Relaxed structures from a DFT study of B substituting for Si at the coincidence interface of C54 TiSi2(001) with N-terminated wurtzite AlN(000-1)

They can include metastable forms and reference structures, such as a clean host or a free molecule. Learned potentials proposed many of the starting structures, and made any amorphous part.

A slab (Al36BN36Si53Ti27, net moment 5.9 μB), relaxed in r2SCAN with the first 30 atoms held:
153
Lattice="9.5153 0 0 4.7153 8.2648 0 0 0 36.82" pbc="T T F"
N 11.582 5.033 13.535
N 3.676 2.253 13.556
N 5.257 5.02 13.551
N 8.428 5.037 13.63
N 9.986 7.765 13.648
N 6.824 7.767 13.685
N 6.841 2.275 13.767
N 10.032 2.282 13.76
N 13.161 7.754 13.779
Al 3.707 0.455 14.214
Al 2.186 3.245 14.186
Al 5.184 3.232 14.203
Al 3.673 5.826 14.19
Al 6.824 5.908 14.205
Al 10.04 5.924 14.163
Al 0.548 0.425 14.349
Al 6.831 0.414 14.312
Al 8.44 3.239 14.296
Si 3.765 4.089 16.39
Si 3.748 1.201 16.672
Si 6.241 5.48 16.676
Si 10.752 5.456 16.682
Si 6.358 0.007 16.789
Ti 6.246 2.646 16.754
Ti 10.914 2.659 16.809
Si 8.569 3.918 16.786
Ti 8.534 6.824 16.816
Ti 13.298 6.858 16.801
Si 6.066 8.249 16.817
Si 8.641 1.272 16.925
N 3.695 0.432 6.528
N 8.441 3.187 6.497
N 3.669 5.942 6.546
N 0.526 0.436 6.555
N 6.869 0.432 6.553
N 2.096 3.186 6.562
N 5.265 3.186 6.575
N 6.841 5.941 6.556
N 10.013 5.938 6.577
Al 3.642 2.224 6.864
Al 6.913 2.297 6.879
Al 10.007 2.322 6.859
Al 8.397 4.97 6.863
Al 11.654 5.005 6.868
Al 5.232 5.069 6.87
Al 13.173 7.719 6.882
Al 6.877 7.775 6.862
Al 9.947 7.809 6.88
N 6.842 2.248 8.827
N 10.021 2.239 8.832
N 3.697 2.281 8.84
N 5.268 4.997 8.84
N 8.435 5.028 8.833
N 11.572 5.024 8.844
N 6.79 7.782 8.829
N 10.029 7.77 8.829
N 13.168 7.815 8.828
Al 3.69 0.428 9.229
Al 3.665 5.951 9.217
Al 0.517 0.437 9.348
Al 6.874 0.435 9.345
Al 2.084 3.178 9.253
Al 5.275 3.176 9.315
Al 8.442 3.177 9.263
Al 6.841 5.947 9.274
Al 10.006 5.944 9.31
N 3.693 0.416 11.195
N 2.082 3.177 11.205
N 5.285 3.175 11.233
N 3.671 5.963 11.187
N 6.847 5.952 11.212
N 10.001 5.952 11.222
N 0.515 0.435 11.293
N 6.877 0.436 11.289
N 8.438 3.177 11.252
Al 11.599 5.026 11.629
Al 3.679 2.254 11.653
Al 5.258 5.029 11.651
Al 8.423 5.027 11.695
Al 6.833 7.773 11.734
Al 9.986 7.776 11.714
Al 6.856 2.273 11.764
Al 10.032 2.275 11.757
Al 13.173 7.762 11.775
Si 4.94 3.347 18.82
Ti 12.136 4.733 18.778
Ti 5.008 0.598 18.873
Si 2.698 2.001 18.879
Si 7.401 1.991 18.928
Si 9.736 3.337 18.933
Ti 7.374 4.735 18.892
Si 5.039 6.123 18.875
Si 9.794 6.124 18.891
Si 7.305 7.476 18.913
Si 12.085 7.473 18.92
Ti 9.78 0.597 19.027
Ti 2.638 0.608 21.039
Si 5.053 2.014 20.998
Si 2.579 3.36 20.991
Ti 5.01 4.719 21.024
Si 7.412 6.129 21.048
Si 12.176 6.092 21.001
Si 9.711 7.481 21.028
Ti 7.412 0.589 21.053
Si 9.794 2.019 21.085
Si 7.348 3.34 21.057
Ti 9.748 4.749 21.056
Si 4.965 7.432 21.078
Si 6.167 1.286 23.142
Ti 3.822 2.682 23.123
Ti 10.939 6.787 23.138
Si 1.423 1.273 23.161
Ti 8.578 2.681 23.205
Si 6.242 4.095 23.195
Si 10.983 4.064 23.165
Si 3.781 5.414 23.154
Si 8.527 5.419 23.216
Ti 6.187 6.786 23.191
Si 8.582 8.16 23.165
Si 13.353 8.176 23.175
Si 3.792 1.278 25.209
Si 10.961 8.192 25.229
Si 8.569 1.243 25.308
Ti 10.965 2.65 25.288
Ti 6.201 2.669 25.308
Si 3.852 4.084 25.271
Si 10.978 5.442 25.283
Ti 13.346 6.794 25.321
Si 6.224 8.2 25.305
Si 8.547 4.084 25.358
Si 6.162 5.421 25.418
Ti 8.612 6.789 25.408
B 9.781 5.329 27.011
Ti 5.07 0.83 27.28
Si 2.742 1.903 27.371
Si 7.444 1.95 27.437
Si 5.025 3.568 27.443
Ti 12.088 4.621 27.421
Si 12.085 7.437 27.351
Si 7.16 7.541 27.441
Ti 9.798 0.636 27.478
Si 9.713 3.256 27.459
Ti 7.457 4.759 27.662
Si 4.883 6.157 27.678
Si 9.22 6.901 28.251
Si 1.672 2.693 29.296
Ti 6.559 0.262 29.394
Si 6.265 2.9 29.426
Ti 10.056 4.909 29.384
Si 12.302 6.122 29.492
Ti 8.735 2.228 29.628
Si 13.745 7.917 29.738
Si 7.701 4.525 30.291

A slab (Al36BN36Si53Ti27, net moment 6.2 μB), relaxed in r2SCAN with the first 30 atoms held:
153
Lattice="9.5153 0 0 4.7153 8.2648 0 0 0 36.82" pbc="T T F"
N 11.582 5.033 13.535
N 3.676 2.253 13.556
N 5.257 5.02 13.551
N 8.428 5.037 13.63
N 9.986 7.765 13.648
N 6.824 7.767 13.685
N 6.841 2.275 13.767
N 10.032 2.282 13.76
N 13.161 7.754 13.779
Al 3.707 0.455 14.214
Al 2.186 3.245 14.186
Al 5.184 3.232 14.203
Al 3.673 5.826 14.19
Al 6.824 5.908 14.205
Al 10.04 5.924 14.163
Al 0.548 0.425 14.349
Al 6.831 0.414 14.312
Al 8.44 3.239 14.296
Si 3.765 4.089 16.39
Si 3.748 1.201 16.672
Si 6.241 5.48 16.676
Si 10.752 5.456 16.682
Si 6.358 0.007 16.789
Ti 6.246 2.646 16.754
Ti 10.914 2.659 16.809
Si 8.569 3.918 16.786
Ti 8.534 6.824 16.816
Ti 13.298 6.858 16.801
Si 6.066 8.249 16.817
Si 8.641 1.272 16.925
N 3.695 0.433 6.529
N 8.441 3.187 6.501
N 3.668 5.942 6.546
N 0.526 0.437 6.556
N 6.869 0.432 6.555
N 2.096 3.186 6.564
N 5.265 3.187 6.576
N 6.841 5.941 6.559
N 10.013 5.939 6.578
Al 3.641 2.225 6.865
Al 6.912 2.297 6.881
Al 10.009 2.322 6.859
Al 8.395 4.972 6.864
Al 11.655 5.004 6.869
Al 5.234 5.07 6.871
Al 13.173 7.72 6.882
Al 6.877 7.774 6.862
Al 9.947 7.809 6.882
N 6.842 2.248 8.829
N 10.021 2.239 8.833
N 3.698 2.28 8.842
N 5.267 4.997 8.842
N 8.436 5.028 8.835
N 11.573 5.025 8.845
N 6.791 7.783 8.83
N 10.029 7.77 8.83
N 13.168 7.815 8.829
Al 3.69 0.428 9.231
Al 3.665 5.951 9.218
Al 0.517 0.438 9.348
Al 6.874 0.435 9.345
Al 2.085 3.178 9.25
Al 5.274 3.177 9.317
Al 8.442 3.177 9.265
Al 6.841 5.947 9.271
Al 10.006 5.944 9.311
N 3.693 0.416 11.196
N 2.082 3.177 11.205
N 5.286 3.175 11.235
N 3.671 5.964 11.188
N 6.847 5.952 11.211
N 10.001 5.953 11.223
N 0.515 0.435 11.294
N 6.877 0.437 11.29
N 8.438 3.177 11.253
Al 11.599 5.026 11.628
Al 3.679 2.254 11.653
Al 5.259 5.029 11.65
Al 8.423 5.027 11.694
Al 6.833 7.773 11.733
Al 9.986 7.777 11.714
Al 6.856 2.273 11.765
Al 10.032 2.275 11.756
Al 13.173 7.762 11.775
Si 4.939 3.345 18.821
Ti 12.134 4.734 18.782
Ti 5.008 0.6 18.873
Si 2.698 1.998 18.873
Si 7.398 1.986 18.93
Si 9.737 3.334 18.927
Ti 7.374 4.734 18.889
Si 5.036 6.122 18.874
Si 9.794 6.129 18.887
Si 7.309 7.479 18.907
Si 12.083 7.476 18.925
Ti 9.779 0.596 19.026
Ti 2.629 0.61 21.032
Si 5.057 2.013 21.007
Si 7.349 3.34 21.046
Si 2.583 3.353 20.989
Ti 5.004 4.718 21.021
Ti 9.747 4.746 21.037
Si 7.408 6.13 21.036
Si 12.171 6.092 21.013
Si 9.708 7.48 21.027
Ti 7.403 0.591 21.068
Si 9.787 2.017 21.082
Si 4.944 7.434 21.075
Ti 3.817 2.671 23.135
Si 10.979 4.044 23.138
Ti 10.938 6.791 23.145
Si 8.581 8.188 23.139
Si 1.414 1.274 23.167
Si 6.165 1.299 23.183
Ti 8.567 2.676 23.194
Si 6.215 4.063 23.192
Si 3.79 5.402 23.171
Si 8.529 5.404 23.166
Ti 6.182 6.801 23.166
Si 13.343 8.178 23.198
Si 3.847 1.275 25.254
Si 8.538 1.271 25.327
Ti 10.934 2.659 25.304
Si 3.759 3.998 25.26
Si 8.572 4.075 25.343
Si 6.298 5.442 25.261
Si 10.95 5.375 25.26
Ti 8.559 6.812 25.3
Si 6.18 8.211 25.298
Si 10.967 8.182 25.256
Ti 6.162 2.702 25.369
Ti 13.357 6.765 25.352
B 5.006 4.813 26.629
Ti 5.004 0.568 27.374
Si 2.681 1.756 27.354
Si 9.814 6.069 27.354
Si 12.051 7.436 27.402
Ti 9.788 0.676 27.49
Si 7.375 1.945 27.483
Si 9.7 3.376 27.457
Ti 2.684 4.659 27.455
Si 7.256 7.484 27.451
Ti 7.364 4.733 27.594
Si 4.817 6.367 27.899
Si 1.715 2.685 29.244
Si 6.238 2.866 29.397
Si 8.503 6.761 29.351
Ti 6.601 0.302 29.497
Ti 10.172 4.904 29.53
Si 12.435 6.169 29.569
Ti 8.763 2.331 29.653
Si 13.813 8.051 29.871
Si 7.676 4.605 30.269

A slab (Al36BN36Si53Ti27, net moment 6.2 μB), relaxed in r2SCAN with the first 30 atoms held:
153
Lattice="9.5153 0 0 4.7153 8.2648 0 0 0 36.82" pbc="T T F"
N 11.582 5.033 13.535
N 3.676 2.253 13.556
N 5.257 5.02 13.551
N 8.428 5.037 13.63
N 9.986 7.765 13.648
N 6.824 7.767 13.685
N 6.841 2.275 13.767
N 10.032 2.282 13.76
N 13.161 7.754 13.779
Al 3.707 0.455 14.214
Al 2.186 3.245 14.186
Al 5.184 3.232 14.203
Al 3.673 5.826 14.19
Al 6.824 5.908 14.205
Al 10.04 5.924 14.163
Al 0.548 0.425 14.349
Al 6.831 0.414 14.312
Al 8.44 3.239 14.296
Si 3.765 4.089 16.39
Si 3.748 1.201 16.672
Si 6.241 5.48 16.676
Si 10.752 5.456 16.682
Si 6.358 0.007 16.789
Ti 6.246 2.646 16.754
Ti 10.914 2.659 16.809
Si 8.569 3.918 16.786
Ti 8.534 6.824 16.816
Ti 13.298 6.858 16.801
Si 6.066 8.249 16.817
Si 8.641 1.272 16.925
N 3.696 0.432 6.529
N 8.441 3.187 6.5
N 3.669 5.942 6.546
N 0.526 0.437 6.556
N 6.869 0.432 6.555
N 2.096 3.186 6.564
N 5.265 3.187 6.576
N 6.841 5.941 6.559
N 10.013 5.939 6.577
Al 3.642 2.225 6.866
Al 6.912 2.297 6.88
Al 10.008 2.322 6.859
Al 8.395 4.972 6.864
Al 11.655 5.005 6.869
Al 5.234 5.071 6.87
Al 13.173 7.72 6.882
Al 6.877 7.774 6.862
Al 9.947 7.809 6.881
N 6.842 2.248 8.828
N 10.021 2.239 8.833
N 3.698 2.281 8.841
N 5.267 4.997 8.842
N 8.436 5.028 8.835
N 11.573 5.025 8.845
N 6.791 7.783 8.83
N 10.029 7.77 8.83
N 13.168 7.815 8.829
Al 3.69 0.428 9.231
Al 3.665 5.951 9.218
Al 0.517 0.438 9.348
Al 6.874 0.435 9.345
Al 2.085 3.178 9.252
Al 5.275 3.177 9.316
Al 8.442 3.177 9.264
Al 6.841 5.947 9.271
Al 10.006 5.944 9.311
N 3.693 0.416 11.196
N 2.082 3.177 11.205
N 5.286 3.175 11.234
N 3.671 5.964 11.188
N 6.847 5.952 11.212
N 10.001 5.953 11.223
N 0.515 0.435 11.294
N 6.877 0.437 11.29
N 8.438 3.177 11.253
Al 11.599 5.026 11.629
Al 3.679 2.254 11.653
Al 5.259 5.029 11.65
Al 8.423 5.027 11.694
Al 6.833 7.773 11.733
Al 9.986 7.777 11.714
Al 6.856 2.273 11.764
Al 10.032 2.275 11.756
Al 13.173 7.762 11.775
Si 4.941 3.35 18.819
Ti 12.134 4.733 18.781
Ti 5.009 0.601 18.87
Si 2.698 1.998 18.875
Si 7.399 1.993 18.928
Si 9.737 3.334 18.931
Ti 7.375 4.736 18.892
Si 5.034 6.122 18.874
Si 9.792 6.126 18.887
Si 7.311 7.479 18.909
Si 12.084 7.474 18.919
Ti 9.779 0.596 19.029
Ti 2.627 0.612 21.034
Si 5.046 2.015 20.999
Si 2.581 3.356 20.995
Ti 5.006 4.718 21.022
Ti 9.747 4.747 21.041
Si 7.402 6.131 21.046
Si 12.173 6.092 21
Si 9.712 7.482 21.017
Ti 7.407 0.592 21.051
Si 9.792 2.017 21.089
Si 7.343 3.343 21.052
Si 4.958 7.433 21.082
Si 6.164 1.296 23.14
Ti 3.822 2.682 23.136
Ti 10.938 6.782 23.131
Si 8.58 8.171 23.131
Si 1.422 1.276 23.185
Ti 8.569 2.682 23.196
Si 6.229 4.093 23.205
Si 10.988 4.05 23.158
Si 3.77 5.404 23.156
Si 8.514 5.404 23.173
Ti 6.178 6.789 23.195
Si 13.342 8.179 23.175
Si 3.798 1.254 25.211
Si 10.97 8.183 25.207
Si 8.598 1.265 25.3
Ti 6.191 2.659 25.323
Ti 10.953 2.672 25.33
Si 3.855 4.092 25.293
Si 10.906 5.4 25.287
Ti 8.549 6.81 25.304
Ti 13.333 6.789 25.316
Si 6.203 8.188 25.327
Si 8.546 4.093 25.353
Si 6.139 5.399 25.407
Ti 5.043 0.626 27.304
Si 2.808 1.875 27.385
Si 7.44 1.91 27.408
Si 9.771 6.196 27.431
Si 12.102 7.498 27.375
Ti 9.84 0.654 27.483
Si 4.951 3.425 27.484
Si 9.671 3.375 27.471
Ti 12.082 4.637 27.475
Si 7.325 7.521 27.488
Ti 7.383 4.734 27.672
Si 4.77 6.167 27.727
B 12.154 6.206 29.125
Si 1.585 2.59 29.249
Si 6.207 2.671 29.394
Ti 10.195 4.889 29.544
Si 8.416 6.683 29.475
Ti 10.853 8 29.504
Ti 8.66 2.179 29.607
Si 13.422 7.789 29.558
Si 7.696 4.498 30.315

A slab (Al36BN36Si53Ti27, net moment 6.2 μB), relaxed in r2SCAN with the first 30 atoms held:
153
Lattice="9.5153 0 0 4.7153 8.2648 0 0 0 36.82" pbc="T T F"
N 11.582 5.033 13.535
N 3.676 2.253 13.556
N 5.257 5.02 13.551
N 8.428 5.037 13.63
N 9.986 7.765 13.648
N 6.824 7.767 13.685
N 6.841 2.275 13.767
N 10.032 2.282 13.76
N 13.161 7.754 13.779
Al 3.707 0.455 14.214
Al 2.186 3.245 14.186
Al 5.184 3.232 14.203
Al 3.673 5.826 14.19
Al 6.824 5.908 14.205
Al 10.04 5.924 14.163
Al 0.548 0.425 14.349
Al 6.831 0.414 14.312
Al 8.44 3.239 14.296
Si 3.765 4.089 16.39
Si 3.748 1.201 16.672
Si 6.241 5.48 16.676
Si 10.752 5.456 16.682
Si 6.358 0.007 16.789
Ti 6.246 2.646 16.754
Ti 10.914 2.659 16.809
Si 8.569 3.918 16.786
Ti 8.534 6.824 16.816
Ti 13.298 6.858 16.801
Si 6.066 8.249 16.817
Si 8.641 1.272 16.925
N 3.696 0.433 6.529
N 8.441 3.187 6.5
N 3.669 5.942 6.546
N 0.526 0.437 6.555
N 6.869 0.432 6.555
N 2.096 3.186 6.564
N 5.265 3.187 6.576
N 6.841 5.942 6.559
N 10.013 5.939 6.577
Al 3.642 2.225 6.866
Al 6.913 2.297 6.88
Al 10.008 2.322 6.859
Al 8.395 4.972 6.864
Al 11.655 5.005 6.869
Al 5.234 5.071 6.871
Al 13.173 7.72 6.882
Al 6.877 7.774 6.862
Al 9.948 7.81 6.881
N 6.842 2.248 8.828
N 10.021 2.239 8.833
N 3.698 2.281 8.841
N 5.267 4.997 8.842
N 8.436 5.028 8.835
N 11.573 5.024 8.845
N 6.791 7.783 8.83
N 10.029 7.77 8.83
N 13.169 7.815 8.829
Al 3.69 0.428 9.23
Al 3.666 5.951 9.217
Al 0.517 0.438 9.348
Al 6.874 0.435 9.345
Al 2.085 3.178 9.253
Al 5.274 3.177 9.316
Al 8.442 3.177 9.264
Al 6.841 5.947 9.271
Al 10.006 5.944 9.311
N 3.693 0.416 11.196
N 2.082 3.177 11.206
N 5.285 3.175 11.234
N 3.671 5.964 11.188
N 6.847 5.952 11.212
N 10.001 5.952 11.223
N 0.515 0.435 11.293
N 6.877 0.437 11.29
N 8.438 3.177 11.253
Al 11.599 5.026 11.629
Al 3.679 2.254 11.653
Al 5.259 5.029 11.65
Al 8.423 5.027 11.694
Al 6.833 7.773 11.733
Al 9.986 7.777 11.714
Al 6.856 2.273 11.764
Al 10.032 2.275 11.756
Al 13.174 7.762 11.775
Si 4.941 3.349 18.819
Ti 12.134 4.734 18.781
Ti 5.008 0.6 18.87
Si 2.697 1.998 18.874
Si 7.398 1.992 18.927
Si 9.737 3.334 18.931
Ti 7.375 4.735 18.892
Si 5.034 6.123 18.875
Si 9.792 6.125 18.887
Si 7.311 7.478 18.909
Si 12.085 7.474 18.918
Ti 9.779 0.597 19.03
Ti 2.627 0.612 21.033
Si 5.047 2.013 20.996
Si 2.581 3.355 20.991
Ti 5.007 4.717 21.02
Ti 9.747 4.748 21.042
Si 7.403 6.131 21.045
Si 12.173 6.092 21.001
Si 9.711 7.482 21.017
Ti 7.408 0.591 21.052
Si 9.79 2.02 21.091
Si 7.346 3.342 21.055
Si 4.957 7.434 21.082
Si 6.162 1.295 23.139
Ti 3.823 2.68 23.128
Ti 10.943 6.784 23.129
Si 8.58 8.172 23.133
Si 1.419 1.279 23.183
Ti 8.566 2.681 23.206
Si 10.987 4.046 23.155
Si 6.232 4.089 23.2
Si 3.773 5.402 23.155
Si 8.515 5.405 23.177
Ti 6.179 6.791 23.192
Si 13.344 8.188 23.18
Si 3.785 1.258 25.208
Si 10.966 8.187 25.203
Si 8.591 1.273 25.331
Ti 6.183 2.661 25.318
Ti 10.957 2.676 25.333
Si 3.855 4.081 25.291
Si 10.918 5.388 25.272
Ti 8.552 6.811 25.313
Ti 13.337 6.786 25.307
Si 6.199 8.196 25.319
Si 8.553 4.099 25.359
Si 6.133 5.401 25.402
Ti 5.026 0.612 27.286
Si 2.81 1.887 27.392
Si 7.374 1.944 27.45
Si 9.834 6.174 27.408
Si 12.136 7.495 27.379
Ti 9.834 0.662 27.507
Si 4.962 3.43 27.485
Si 9.678 3.379 27.478
Ti 12.107 4.65 27.469
Si 7.289 7.52 27.487
Si 4.881 6.157 27.636
Ti 7.391 4.75 27.668
B 13.146 8.191 29.149
Si 1.576 2.583 29.262
Si 8.529 6.795 29.416
Ti 6.245 0.022 29.489
Si 6.219 2.853 29.463
Si 12.528 6.225 29.516
Ti 8.65 2.202 29.615
Ti 10.187 4.902 29.552
Si 7.73 4.585 30.315

A slab (Al36BN36Si53Ti27, net moment 6 μB), relaxed in r2SCAN with the first 30 atoms held:
153
Lattice="9.5153 0 0 4.7153 8.2648 0 0 0 36.82" pbc="T T F"
N 11.582 5.033 13.535
N 3.676 2.253 13.556
N 5.257 5.02 13.551
N 8.428 5.037 13.63
N 9.986 7.765 13.648
N 6.824 7.767 13.685
N 6.841 2.275 13.767
N 10.032 2.282 13.76
N 13.161 7.754 13.779
Al 3.707 0.455 14.214
Al 2.186 3.245 14.186
Al 5.184 3.232 14.203
Al 3.673 5.826 14.19
Al 6.824 5.908 14.205
Al 10.04 5.924 14.163
Al 0.548 0.425 14.349
Al 6.831 0.414 14.312
Al 8.44 3.239 14.296
Si 3.765 4.089 16.39
Si 3.748 1.201 16.672
Si 6.241 5.48 16.676
Si 10.752 5.456 16.682
Si 6.358 0.007 16.789
Ti 6.246 2.646 16.754
Ti 10.914 2.659 16.809
Si 8.569 3.918 16.786
Ti 8.534 6.824 16.816
Ti 13.298 6.858 16.801
Si 6.066 8.249 16.817
Si 8.641 1.272 16.925
N 3.696 0.432 6.529
N 8.441 3.187 6.5
N 3.669 5.942 6.546
N 0.527 0.437 6.556
N 6.869 0.432 6.555
N 2.096 3.186 6.564
N 5.265 3.187 6.576
N 6.841 5.942 6.559
N 10.013 5.938 6.577
Al 3.643 2.224 6.866
Al 6.912 2.297 6.88
Al 10.007 2.321 6.86
Al 8.394 4.972 6.863
Al 11.655 5.006 6.869
Al 5.234 5.071 6.87
Al 13.173 7.72 6.882
Al 6.878 7.773 6.861
Al 9.947 7.809 6.881
N 6.842 2.248 8.828
N 10.022 2.239 8.833
N 3.698 2.281 8.841
N 5.267 4.997 8.842
N 8.436 5.028 8.835
N 11.573 5.024 8.845
N 6.79 7.783 8.83
N 10.029 7.77 8.83
N 13.169 7.815 8.829
Al 3.69 0.428 9.23
Al 3.666 5.951 9.217
Al 0.517 0.438 9.349
Al 6.874 0.435 9.345
Al 2.085 3.178 9.253
Al 5.274 3.177 9.317
Al 8.442 3.177 9.264
Al 6.841 5.947 9.269
Al 10.006 5.944 9.312
N 3.693 0.417 11.195
N 2.082 3.177 11.206
N 5.285 3.175 11.235
N 3.671 5.964 11.187
N 6.847 5.952 11.211
N 10.001 5.953 11.223
N 0.515 0.435 11.294
N 6.877 0.437 11.289
N 8.438 3.177 11.252
Al 5.259 5.029 11.65
Al 11.599 5.026 11.629
Al 3.679 2.254 11.653
Al 8.423 5.027 11.694
Al 6.833 7.773 11.733
Al 9.986 7.777 11.714
Al 6.856 2.273 11.764
Al 10.032 2.275 11.757
Al 13.173 7.762 11.775
Si 4.94 3.348 18.82
Ti 12.134 4.734 18.781
Ti 5.009 0.601 18.873
Si 2.698 2.001 18.876
Si 7.397 1.992 18.928
Si 9.737 3.336 18.93
Ti 7.374 4.737 18.891
Si 5.035 6.124 18.875
Si 9.793 6.127 18.888
Si 7.312 7.478 18.909
Si 12.085 7.475 18.921
Ti 9.78 0.596 19.028
Ti 2.629 0.612 21.033
Si 5.046 2.015 21.003
Si 2.583 3.357 20.996
Ti 5.005 4.72 21.021
Ti 9.749 4.746 21.043
Si 7.403 6.13 21.042
Si 12.174 6.092 21.007
Si 9.711 7.483 21.023
Ti 7.408 0.593 21.055
Si 9.795 2.017 21.085
Si 7.344 3.347 21.05
Si 4.954 7.434 21.081
Ti 3.821 2.68 23.141
Ti 10.941 6.788 23.139
Si 8.576 8.178 23.138
Si 1.419 1.276 23.183
Si 6.164 1.29 23.151
Ti 8.564 2.673 23.186
Si 10.984 4.049 23.161
Si 6.223 4.088 23.195
Si 3.776 5.405 23.16
Si 8.523 5.406 23.172
Ti 6.184 6.795 23.188
Si 13.349 8.192 23.184
Si 3.816 1.253 25.228
Si 10.978 8.19 25.231
Si 8.557 1.282 25.327
Ti 6.192 2.669 25.32
Ti 10.973 2.667 25.331
Si 3.861 4.084 25.3
Si 8.578 4.085 25.315
Si 10.912 5.395 25.285
Ti 8.547 6.811 25.305
Ti 13.32 6.796 25.316
Si 6.191 8.195 25.324
Si 6.127 5.42 25.388
Ti 5.05 0.599 27.334
Si 2.819 1.888 27.417
Si 9.714 3.394 27.439
Si 9.75 6.15 27.411
Si 12.098 7.428 27.416
Ti 9.821 0.699 27.473
Si 7.365 1.965 27.47
Si 4.997 3.413 27.523
Ti 12.134 4.673 27.463
Si 7.283 7.494 27.497
Ti 7.397 4.719 27.568
Si 4.911 6.208 27.609
Si 1.657 2.688 29.271
Ti 6.692 0.414 29.457
Si 6.363 3.144 29.519
Ti 10.11 4.92 29.547
Si 8.168 6.47 29.472
Ti 8.727 2.378 29.625
Si 12.377 6.193 29.564
Si 13.857 7.985 29.715
B 7.891 4.477 29.822

A slab (Al36BN36Si53Ti27, net moment 5.8 μB), relaxed in r2SCAN with the first 30 atoms held:
153
Lattice="9.5153 0 0 4.7153 8.2648 0 0 0 36.82" pbc="T T F"
N 11.582 5.033 13.535
N 3.676 2.253 13.556
N 5.257 5.02 13.551
N 8.428 5.037 13.63
N 9.986 7.765 13.648
N 6.824 7.767 13.685
N 6.841 2.275 13.767
N 10.032 2.282 13.76
N 13.161 7.754 13.779
Al 3.707 0.455 14.214
Al 2.186 3.245 14.186
Al 5.184 3.232 14.203
Al 3.673 5.826 14.19
Al 6.824 5.908 14.205
Al 10.04 5.924 14.163
Al 0.548 0.425 14.349
Al 6.831 0.414 14.312
Al 8.44 3.239 14.296
Si 3.765 4.089 16.39
Si 3.748 1.201 16.672
Si 6.241 5.48 16.676
Si 10.752 5.456 16.682
Si 6.358 0.007 16.789
Ti 6.246 2.646 16.754
Ti 10.914 2.659 16.809
Si 8.569 3.918 16.786
Ti 8.534 6.824 16.816
Ti 13.298 6.858 16.801
Si 6.066 8.249 16.817
Si 8.641 1.272 16.925
N 3.696 0.432 6.529
N 8.441 3.186 6.5
N 3.669 5.942 6.546
N 0.527 0.436 6.555
N 6.87 0.432 6.554
N 2.096 3.186 6.564
N 5.266 3.186 6.576
N 6.842 5.941 6.559
N 10.014 5.938 6.577
Al 3.643 2.224 6.865
Al 6.913 2.296 6.88
Al 10.008 2.321 6.859
Al 8.395 4.971 6.864
Al 11.655 5.005 6.869
Al 5.234 5.07 6.87
Al 13.173 7.72 6.882
Al 6.878 7.773 6.861
Al 9.948 7.809 6.881
N 6.843 2.247 8.828
N 10.022 2.238 8.833
N 3.698 2.28 8.841
N 5.268 4.996 8.842
N 8.437 5.027 8.835
N 11.573 5.023 8.845
N 6.791 7.782 8.83
N 10.029 7.769 8.83
N 13.169 7.814 8.829
Al 3.691 0.427 9.231
Al 3.666 5.95 9.218
Al 0.518 0.437 9.348
Al 6.875 0.434 9.345
Al 2.085 3.177 9.252
Al 5.275 3.176 9.316
Al 8.443 3.176 9.264
Al 6.842 5.946 9.271
Al 10.007 5.943 9.311
N 3.693 0.417 11.195
N 2.082 3.177 11.205
N 5.285 3.175 11.234
N 3.671 5.964 11.188
N 6.847 5.952 11.211
N 10.001 5.953 11.223
N 0.515 0.435 11.294
N 6.877 0.437 11.289
N 8.438 3.177 11.253
Al 11.599 5.026 11.628
Al 3.678 2.255 11.653
Al 5.258 5.029 11.65
Al 8.423 5.027 11.694
Al 6.833 7.773 11.733
Al 9.986 7.777 11.714
Al 6.856 2.273 11.765
Al 10.032 2.275 11.756
Al 13.173 7.762 11.775
Si 4.939 3.345 18.816
Ti 12.136 4.734 18.78
Ti 5.008 0.597 18.872
Si 2.696 1.994 18.878
Si 7.398 1.986 18.928
Si 9.735 3.336 18.928
Ti 7.374 4.738 18.893
Si 5.037 6.129 18.874
Si 9.797 6.13 18.888
Si 7.31 7.48 18.915
Si 12.084 7.476 18.921
Ti 9.78 0.598 19.029
Ti 2.638 0.611 21.049
Si 5.053 2.016 20.996
Si 2.584 3.358 20.988
Ti 5.01 4.72 21.008
Ti 9.744 4.75 21.039
Si 7.406 6.134 21.047
Si 12.171 6.092 20.999
Si 9.692 7.48 21.032
Ti 7.408 0.589 21.059
Si 9.8 2.02 21.084
Si 7.347 3.339 21.052
Si 4.961 7.434 21.083
Si 6.148 1.292 23.145
Ti 3.812 2.655 23.122
Si 10.966 4.051 23.14
Si 3.798 5.408 23.142
Ti 10.944 6.811 23.128
Si 1.414 1.273 23.187
Ti 8.573 2.667 23.193
Si 6.223 4.074 23.172
Si 8.551 5.433 23.204
Ti 6.186 6.796 23.197
Si 8.579 8.175 23.207
Si 13.357 8.19 23.187
Si 3.908 4.042 25.231
Si 11.062 5.444 25.171
Si 3.767 1.284 25.296
Ti 6.211 2.658 25.322
Ti 10.968 2.692 25.311
Si 8.489 4.052 25.26
Ti 13.331 6.783 25.315
Si 6.163 8.228 25.332
Si 10.897 8.22 25.266
Si 8.549 1.248 25.353
Si 6.173 5.41 25.357
Ti 8.582 6.771 25.422
B 9.791 4.904 26.637
Ti 2.691 4.656 27.328
Si 11.787 7.315 27.325
Ti 4.968 0.64 27.443
Si 2.673 1.94 27.506
Si 7.395 1.943 27.506
Si 5.044 3.454 27.471
Si 5.05 6.021 27.492
Si 7.154 7.613 27.522
Ti 9.624 0.498 27.588
Si 9.863 3.139 27.58
Ti 7.484 4.749 27.561
Ti 10.344 5.5 28.89
Si 12.894 6.471 29.321
Si 6.358 3.042 29.445
Si 8.446 7.085 29.396
Ti 6.736 0.378 29.47
Si 1.832 3.124 29.452
Ti 8.846 2.567 29.757
Si 8.038 4.942 30.142
Si 9.148 0.107 30.221
